{"formula": "Ga3Ni4Ge", "sg": "R3, no. 146", "xc": "DFT (r2SCAN)", "bulk elastic modulus [GPa]": 164}
{"formula": "CsTlNiF6", "sg": "Imma", "xc": "r²SCAN+U", "bulk elastic modulus [GPa]": 41}
{"formula": "Ni2La2Li3", "sg": "Cmmm, no. 65", "xc": "DFT (r2SCAN)", "bulk elastic modulus [GPa]": 27}
{"formula": "IrMn3Hf2", "sg": "R-3m, no. 166", "xc": "DFT (r2SCAN)", "bulk elastic modulus [GPa]": 139}
{"formula": "SrPt2", "sg": "Fd-3m", "xc": "DFT (r2SCAN)", "bulk elastic modulus [GPa]": 131}
{"formula": "β-lead monoxide", "sg": "Pbcm, no. 57", "xc": "r²SCAN+rVV10", "bulk elastic modulus [GPa]": 29, "lab value": "bulk modulus 23 GPa (massicot (β-PbO), 298 K, isothermal)"}
{"formula": "Sn2Zn2SbP3", "sg": "C2, no. 5", "xc": "DFT (r2SCAN)", "bulk elastic modulus [GPa]": 65}
{"formula": "FeTiTaO6", "sg": "P42nm", "xc": "r²SCAN+U", "bulk elastic modulus [GPa]": 227}
{"formula": "Fe3Co5", "sg": "P4/mmm", "xc": "DFT (r2SCAN)", "bulk elastic modulus [GPa]": 199}
{"formula": "V8O15", "sg": "P-1", "xc": "r²SCAN+U", "bulk elastic modulus [GPa]": 208}
{"formula": "GaGe2Sb", "sg": "I-42d, no. 122", "xc": "r²SCAN+rVV10", "bulk elastic modulus [GPa]": 60}
{"formula": "ZnMgTeSe", "sg": "P3m1, no. 156", "xc": "DFT (r2SCAN)", "bulk elastic modulus [GPa]": 49}
{"formula": "gallium orthoarsenate (GaAsO4)", "sg": "P2/c, no. 13", "xc": "DFT (r2SCAN)", "bulk elastic modulus [GPa]": 232}
{"formula": "PdHfMg", "sg": "P4/nmm, no. 129", "xc": "DFT (r2SCAN)", "bulk elastic modulus [GPa]": 92}
{"formula": "Fe14CoGe", "sg": "Cmmm", "xc": "DFT (r2SCAN)", "bulk elastic modulus [GPa]": 174}
{"formula": "GaInAg2O4", "sg": "C2/m, no. 12", "xc": "DFT (r2SCAN)", "bulk elastic modulus [GPa]": 140}
{"formula": "CoBaO2", "sg": "P3_121, no. 152", "xc": "DFT (r2SCAN)", "bulk elastic modulus [GPa]": 91}
{"formula": "CdRh3B", "sg": "Pm-3m, no. 221", "xc": "DFT (r2SCAN)", "bulk elastic modulus [GPa]": 203}
{"formula": "α-nitrate of potash", "sg": "Pnma, no. 62", "xc": "DFT (r2SCAN)", "bulk elastic modulus [GPa]": 20}
{"formula": "BeZn3S4", "sg": "R3m, no. 160", "xc": "DFT (r2SCAN)", "bulk elastic modulus [GPa]": 82}
{"formula": "LiMoS2", "sg": "P-1", "xc": "DFT (r2SCAN)", "bulk elastic modulus [GPa]": 87}
{"formula": "Cu22Si7", "sg": "Fm-3m", "xc": "DFT (r2SCAN)", "bulk elastic modulus [GPa]": 144}
{"formula": "GaCd2AgSe2S2", "sg": "Cm, no. 8", "xc": "r²SCAN+rVV10", "bulk elastic modulus [GPa]": 52}
{"formula": "ZnBa2As2", "sg": "Ibam, no. 72", "xc": "DFT (r2SCAN)", "bulk elastic modulus [GPa]": 41}